When a neutral As vacancy (site 1 of 2) in K2As3 [Fmmm] (30-atom cell, K-rich) is calculated with r²SCAN+D4, the E_form is 0.33 eV. We ran r²SCAN+D3(BJ)-ATM on a neutral Cd vacancy (next to 4 Se) in Cd4SSe3 [Amm2] (32-atom cell, from the pure elements) (remark: doubtful: it includes the strain energy of another functional's geometry) and found that its E_form is 3.90 eV. We ran HSE06 on neutral V_O (site 5 of 6) in BiSrNO5 [P1] (32-atom cell, chemical potentials of the pure elements) and found that its E_form is 3.94 eV. When neutral V_Se in NbZrSe2Te2 [P2/m] (24-atom cell, chemical potentials of the pure elements) is calculated with SOGGA (remark: doubtful: it includes the strain energy of another functional's geometry), the E_form is 1.96 eV. We ran PBEsol on neutral V_Au (14-fold site) in Al2Au4YMg [R-3m] (32-atom cell, chemical potentials of the pure elements) and found that its E_form is 0.99 eV. When neutral V_Ag in BiAgSBr2 [Cmcm] (30-atom cell, chemical potentials of the pure elements) is calculated with rVV10, the E_form is 0.63 eV. When neutral Cu_i in CaSe2O5 [C2/c] (32-atom cell, chemical potentials of the pure elements) is calculated with mBEEF (remark: doubtful: it includes the strain energy of another functional's geometry), the E_form is 1.87 eV. We ran r²SCAN+D3(BJ)-ATM on neutral V_Cd in CdCaPH [P63mc] (32-atom cell, chemical potentials of the pure elements) and found that its E_form is 3.28 eV. We ran rVV10 on neutral Ca_i in SnCaBr4 [C2/m] (36-atom cell, chemical potentials of the pure elements) and found that its E_form is -1.56 eV. We ran HSE06 on neutral Si_Mn in Mn4YLaSi4 [P4/mmm] (30-atom cell, chemical potentials of the pure elements) (remark: doubtful: it includes the strain energy of another functional's geometry) and found that its E_form is 0.01 eV. When neutral V_Be in Be4RbAs3 [P4/mmm] (32-atom cell, chemical potentials of the pure elements) is calculated with MACE-MPA-0 (machine-learned potential), the E_form is 0.41 eV. When neutral H_i in ordered CdS0.375Se0.375Te0.25 [Pm] (32-atom cell, chemical potentials of the pure elements) is calculated with r²SCAN+rVV10 (remark: doubtful: it includes the strain energy of another functional's geometry), the E_form is 1.73 eV.